rev-vdW-DF2 run on CH3 adsorbed on Mo(110) precovered with 2.3 (EtCp) per nm², 1.75 nm² cell finished: nearest surface Mo distance from adsorbate C = 2.29 angstrom, d_max(C-H) within the adsorbate = 1.13 angstrom